Simulation summary

* trigonal RuCo2Si6 [#164], biaxially strained by +2% in the (11-20) plane: GGA-PBEsol density of states within about 0.2 eV of the Fermi level 0.389 states/eV per atom, mean in-plane stress, positive in tension 4.773 GPa
* cubic KBiNb2O6 [#225]: r²SCAN density of states within about 0.2 eV of the Fermi level 0.367 states/eV per atom
* trigonal HfTe2 (hafnium ditelluride) [#164]: PBE+D3(BJ) density of states within about 0.2 eV of the Fermi level 0.295 states/eV per atom, mean Fermi velocity 5.183 10⁵ m/s
* Li2Cu [R3m]: rev-vdW-DF2 (remark: doubtful) density of states within about 0.2 eV of the Fermi level 0.365 states/eV per atom
* trigonal MgSiAs2 (magnesium silicon arsenide) [#156]: r²SCAN density of states within about 0.2 eV of the Fermi level 0.125 states/eV per atom
* antiperovskite Sc3InN [Pm-3m], -4.5% biaxial strain in the (001) plane, other dimensions held: GGA-PBEsol density of states within about 0.2 eV of the Fermi level 0.411 states/eV per atom, energy relative to the unstrained cell 72.55 meV/atom, mean in-plane stress, positive in tension -16.81 GPa
* MnCoNi4Al4 [P4mm], +3% biaxial strain in the (001) plane, other dimensions held: LDA density of states within about 0.2 eV of the Fermi level 0.543 states/eV per atom, spin polarisation near the Fermi level 1.42 %, largest spin moment on one atom 3.212 μB
* cubic S (sulfur) [#221], [111] axis strained uniaxially by +1.5%: GGA-PBE density of states within about 0.2 eV of the Fermi level 0.474 states/eV per atom, mean Fermi velocity 14.67 10⁵ m/s
* orthorhombic BaCd2S3 [#65]: GGA-PBE density of states within about 0.2 eV of the Fermi level 0.088 states/eV per atom
* monoclinic NiSbTe4 [#10], biaxially strained by +0.8% in the (010) plane: PBE+D3(BJ) density of states within about 0.2 eV of the Fermi level 0.593 states/eV per atom, energy relative to the unstrained cell 1.094 meV/atom, mean in-plane stress, positive in tension 0.824 GPa
* ordered Hf0.5Zr0.5SnTe4, 2D slab, both in-plane lattice constants changed by -1.5%: LDA density of states within about 0.2 eV of the Fermi level 0.387 states/eV per atom
* B2 MgAu [#221], at 15 gigapascals: LDA density of states within about 0.2 eV of the Fermi level 0.260 states/eV per atom, mean Fermi velocity 13.72 10⁵ m/s
* trigonal CaAl2Si2 [#164]: r2SCAN+rVV10 density of states within about 0.2 eV of the Fermi level 0.102 states/eV per atom
* hexagonal Cd3B2Ge3C2 [#187], at 4.5 gigapascals: r²SCAN density of states within about 0.2 eV of the Fermi level 0.306 states/eV per atom
* cubic Pd (palladium) [#229]: GGA-PBEsol density of states within about 0.2 eV of the Fermi level 1.240 states/eV per atom, mean Fermi velocity 4.937 10⁵ m/s, energy relative to the I4/mmm structure 4.49 meV/atom
* Ti4CN3 [C2/m]: r²SCAN density of states within about 0.2 eV of the Fermi level 0.366 states/eV per atom
* tetragonal Ba2NbSnO6 [#123], biaxially strained by -1.5% in the (001) plane: GGA-PBEsol density of states within about 0.2 eV of the Fermi level 0.292 states/eV per atom, energy relative to the unstrained cell 5.337 meV/atom, mean in-plane stress, positive in tension -3.295 GPa
* AuGa2 [Fm-3m]: revPBE density of states within about 0.2 eV of the Fermi level 0.306 states/eV per atom, mean Fermi velocity 11.19 10⁵ m/s
* cubic NiSn [#221], lattice parameters set to NiAl values: SCAN density of states within about 0.2 eV of the Fermi level 0.296 states/eV per atom, mean Fermi velocity 5.583 10⁵ m/s, largest spin moment on one atom 0.000 μB
* trigonal FeNi5 [#164], at 6 gigapascals: WC density of states within about 0.2 eV of the Fermi level 1.338 states/eV per atom, spin polarisation near the Fermi level -74.09 %, largest spin moment on one atom 2.572 μB
* orthorhombic VNbN2 [#25]: GGA-PBEsol density of states within about 0.2 eV of the Fermi level 0.136 states/eV per atom
* cesium-I, biaxially strained by +1.5% in the (111) plane: LDA density of states within about 0.2 eV of the Fermi level 1.270 states/eV per atom, mean Fermi velocity 5.353 10⁵ m/s
* cubic LiInAuSn [#216]: LDA density of states within about 0.2 eV of the Fermi level 0.437 states/eV per atom, mean Fermi velocity 8.760 10⁵ m/s
* hexagonal NbZrN2 [#187]: GGA-PBE density of states within about 0.2 eV of the Fermi level 0.380 states/eV per atom